DFT results

M-phase (P21/c) HfO2 (100) film with 6 layers of metal ions and vacuum on both sides, 1 H2O adsorbed on each surface per 27 Å² cell / HSE06 on r2SCAN+rVV10 geometries (remark: not checked against measurements; sensitive to the arrangement of H) / absolute vacuum-level difference between the two surfaces 0.00 eV / ionisation energy minus that of the adsorbate-free film (taken from the bulk valence band edge, mean of both sides) -0.98 eV